At the r2SCAN+rVV10 level, a sheet of 1T-CrTe2 (P-3m1) (2 layers) shows a magnetic moment of 0.88 μB per atom.